hydroxylated α-cristobalite SiO2(101) (single silanols, 4.9 OH/nm²), Sb atom (in a molecule with no bond to the surface; bonded to 3 O) of intact adsorbed Sb(OEt)3, coverage 0.61 per nm² / r2SCAN ΔSCF on r2SCAN+rVV10 geometries (remark: not checked against measurements; less sure, as electrons probably drifted into a level that the hole pulls down) / core-level Sb 3d5/2 binding-energy shift (relative to Sb bonded to 3 O in gaseous Sb(OEt)3): 0.03 eV / final-state (screening) part of the Sb 3d5/2 shift (relative to Sb bonded to 3 O in gaseous Sb(OEt)3): -0.69 eV
gaseous antimony tribromide (SbBr3), Sb atom (bonded to 3 Br), isolated molecule / all-electron r2SCAN ΔSCF on r2SCAN+rVV10 geometries (remark: its lab check passed, but lacked some of these elements) / Sb 3d5/2 XPS peak shift in binding energy, referenced to Sb with 3 bonded H neighbours in SbH3 vapour: 1.70 eV